Simulation summary

Ti3Nb2Al2 [R-3m], neutral Nb-on-Ti antisite (next to 6 Al, 2 Nb and 6 Ti), 28-atom cell by r²SCAN → mean radial shift ⟨Δr⟩ of the defect's first neighbours (negative if inward) 0.007 angstrom, maximum host-atom displacement 0.021 angstrom
nickel germanate (Ni2GeO4) [Fd-3m], Cr-for-Ge substitution, 1 out of 4 by PBEsol+U → net spin magnetization integrated over the cell 18 μB, maximum atom-resolved spin moment 2.258 μB
K2PdS2 [Immm], (100) surface, 9.0 Å film by optB88-vdW (remark: doubtful: it includes the strain energy of another functional's geometry) → surface energy σ 1.02 J m-2
HfBi2FeO6(010) surface [P21/c], slab thickness = 6.0 Å by r²SCAN → maximum atom-resolved spin moment 3.880 μB
Ga5AlAs2Sb4 [Pm] by MS1 → calculated energy separation between the highest filled and lowest empty states 0.069 eV
AlRh3Ca2 [R-3m], Zn-for-Al substitution, 1 out of 4 by GGA-PBEsol → substitutional energy 0.87 eV
Zn2Mg2SrGe2 [R-3m] by GGA-PBEsol → unit-cell parameter a 4.437 angstrom, c-axis lattice parameter 24.85 angstrom
Sn2GaPtBa [I4mm], Sb-for-Sn substitution, 25% Sb doping by WC → electronic DOS in a window of about ±0.4 eV centered on the Fermi energy 0.355 states/eV per atom
Ga2AuPdCa(100) surface [P4/nmm], slab thickness = 6.3 Å by r²SCAN → WF 3.75 eV
ZnAu2Pd9 [P4/mmm], neutral Pd on the Au site, 24-atom cell, μi = μi(pure element) by OFR2 (remark: doubtful: it includes the strain energy of another functional's geometry) → formation energy 0.25 eV
CrMoW2N4 [P-62m] by r²SCAN (remark: doubtful) → electronic DOS in a window of about ±0.4 eV centered on the Fermi energy 0.414 states/eV per atom, spin polarization P close to the Fermi level 31.52 %, maximum atom-resolved spin moment 1.890 μB
L12 Ni3Fe [Pm-3m] by MS-PBEl → electronic DOS in a window of about ±0.4 eV centered on the Fermi energy 0.674 states/eV per atom, spin polarization P close to the Fermi level -60.27 %, maximum atom-resolved spin moment 3.056 μB [observed: ordered moment 3.1 μB (single crystal, for Fe, 300 K, atomically ordered, neutron scattering)]
VZr2S4Te2 [Cm], two-dimensional (2D) nanosheet, 2L by GAM → calculated E_gap 0.00 eV
MgBa2P2 [Cmc21], neutral P-site vacancy (8-fold site), 30-atom supercell by HSE → calculated largest eigenvalue gap in the neighborhood of the Fermi level 0.627 eV, net spin magnetization integrated over the cell 1 μB, maximum atom-resolved spin moment 0.038 μB
Sn4AuNi2 [R-3m], vanadium-for-Sn substitution (10-fold site), 1 out of 16 by GGA-PBEsol → electronic DOS in a window of about ±0.4 eV centered on the Fermi energy 0.436 states/eV per atom, spin polarization P close to the Fermi level 6.46 %, net spin magnetization integrated over the cell 0.736 μB, maximum atom-resolved spin moment 0.712 μB
InAgZr6 [Pm-3], Mg-for-In substitution, 1 out of 4 by HSE → electronic DOS in a window of about ±0.4 eV centered on the Fermi energy 0.761 states/eV per atom
ordered Cd0.5Zn0.5S [P-4m2], neutral interstitial S, 32-atom cell, μi = μi(pure element) by HSE (remark: doubtful: it includes the strain energy of another functional's geometry) → formation energy 1.90 eV
Ta2NbW2Mo4 [C2/m], (100) surface, 6.4 Å film by r²SCAN → WF 4.29 eV
lithium aluminium hydride (LiAlH4) [I41/a], (001) face, slab thickness = 5.2 Å by HSEsol → calculated E_gap 5.34 eV
SrBaSi(110) surface [F-43m], slab thickness = 8.2 Å by GGA-PBEsol → WF 2.77 eV
YTeBr [Pmmn] by rVV10 → atomic volume 35.0 Å^3/atom
Ba3NiO4 [R-3c] by r2SCAN+rVV10 → maximum atom-resolved spin moment 1.372 μB
silver thioarsenate (Ag3AsS4) [Pmn21], Bi-for-As substitution, 12.5% Bi doping by HSE → unit-cell parameter a 7.963 angstrom, unit cell dimension b 7.021 angstrom, c-axis lattice parameter 6.680 angstrom, mean distance between the dopant and its 4 nearest neighbours 2.460 angstrom, change in cell volume per atom 1.222 %
Bi2SSe2 [R3m] by r2SCAN+D3(BJ) → electron band mass 0.19 m_0